## Ce2PtSi2 (C2/m)
r²SCAN results
μ_0M_s: 0.23 T
spin polarization ratio at the Fermi level: 59 %

## Co1 Ga1 Rh1 S4 (P4122)
r²SCAN results
μ_0M_s: 0.098 T
spin polarization ratio at the Fermi level: 100 %

## Mn1 Na1 O6 Te1 (P-31c)
r²SCAN results
μ_0M_s: 0.21 T

## Cr1 La1 O6 Ti1 (P-31c)
r2SCAN+U results
μ_0M_s: 0.10 T

## Cl10 Ir1 Y6 (P-1)
r2SCAN+rVV10 results
μ_0M_s: 0.025 T
spin polarization ratio at the Fermi level: -84 %

## Co4GeAs3 (Pm)
r²SCAN results
μ_0M_s: 0.054 T
spin polarization ratio at the Fermi level: 49 %

## In1 O9 Sr3 Ti2 (P-3m1)
r²SCAN results
μ_0M_s: 0.060 T
spin polarization ratio at the Fermi level: -83 %

## Cu3 O12 V4 (Im-3)
r2SCAN+U results
μ_0M_s: 0.063 T
spin polarization ratio at the Fermi level: -100 %